DFT results

When Al3 In1 P4 (P-43m, No. 215) is calculated with LDA (remark: doubtful: it includes the strain energy of another functional's geometry), the ΔH_mix relative to InP (F-43m) and AlP (F-43m) is 7.738 meV/atom.
We ran PBE+D3(BJ) on AlIn3P4 (P-43m) (remark: doubtful: it includes the strain energy of another functional's geometry) and found that its ΔH_mix relative to InP (F-43m) and AlP (F-43m) is 8.852 meV/atom.